{"compound": "a 4-atom Bi cluster on bare θ-TaN(0001), ending in Ta", "system": "lowest flat-lying form", "method": "DFT-PBEsol", "minimum intra-cluster Bi-Bi bond length [Å]": 3.44, "d_min to surface Ta [Å]": 2.90, "cluster charge by Bader (QTAIM) partitioning [e]": -1.27, "net spin magnetisation of the cluster by Hirshfeld partitioning [μB]": 0.0, "cluster adhesion energy referenced to the unrelaxed gas-phase cluster in its supported shape (positive means bound) [eV]": 15.85}
{"compound": "supported Bi_2 cluster on a single layer of WSe2", "system": "lowest-energy 2D structure, lying flat", "method": "r²SCAN+rVV10", "minimum intra-cluster Bi-Bi bond length [Å]": 2.67, "d_min to surface Se [Å]": 3.71, "cluster charge by Bader (QTAIM) partitioning [e]": 0.09, "net spin magnetisation of the cluster by Hirshfeld partitioning [μB]": 0.0, "cluster adhesion energy referenced to the unrelaxed gas-phase cluster in its supported shape (positive means bound) [eV]": 0.40}
{"compound": "Bi_2 supported on the 0.25 ML (2×2) phase of hcp-bound O on Ru(0001)", "system": "lowest-energy 2D structure, lying flat", "method": "r²SCAN+rVV10", "remark": "the slab's magnetism may be an artefact", "minimum intra-cluster Bi-Bi bond length [Å]": 3.21, "d_min to surface Ru [Å]": 2.69, "cluster charge by Bader (QTAIM) partitioning [e]": 0.71, "net spin magnetisation of the cluster by Hirshfeld partitioning [μB]": 0.0, "cluster adhesion energy referenced to the unrelaxed gas-phase cluster in its supported shape (positive means bound) [eV]": 5.68}
{"compound": "a 3-atom Bi cluster on Si(111), with one H on each top Si atom", "system": "lowest flat-lying form", "method": "r²SCAN+rVV10", "minimum intra-cluster Bi-Bi bond length [Å]": 2.86, "d_min to surface H [Å]": 2.97, "cluster charge by Bader (QTAIM) partitioning [e]": 0.10, "net spin magnetisation of the cluster by Hirshfeld partitioning [μB]": 0.9, "cluster adhesion energy referenced to the unrelaxed gas-phase cluster in its supported shape (positive means bound) [eV]": 0.43}